VTa₂Te₂Se₄ (space group P3m1, trigonal) | r2SCAN+rVV10 | density of states at the Fermi energy including spin-orbit interaction 0.37 per eV per atom
TaNb5Ru6 (space group Cmmm) | r2SCAN | density of states at the Fermi energy including spin-orbit interaction 0.88 per eV per atom | cohesive energy Ec including the spin-orbit interaction 6.59 eV per atom
Sc2PdAu (space group Fm-3m) | r2SCAN | density of states at the Fermi energy including spin-orbit interaction 0.60 per eV per atom
Th₂PbC (thorium lead carbide) (space group R3̄m, rhombohedral) | r2SCAN | density of states at the Fermi energy including spin-orbit interaction 0.53 per eV per atom
TlAg2GaTe4 (space group I-4) | r2SCAN+rVV10 | density of states at the Fermi energy including spin-orbit interaction 0.008 per eV per atom
Fe₃Ir intermetallic (space group Immm, orthorhombic) | r2SCAN | density of states at the Fermi energy including spin-orbit interaction 0.39 per eV per atom | cohesive energy Ec including the spin-orbit interaction 5.21 eV per atom
Am₆MnSi₂S₁₄ (space group P3, trigonal) | r2SCAN | density of states at the Fermi energy including spin-orbit interaction 0.89 per eV per atom
MnHgIO₆ (space group C2, monoclinic) | r2SCAN | density of states at the Fermi energy including spin-orbit interaction 0.09 per eV per atom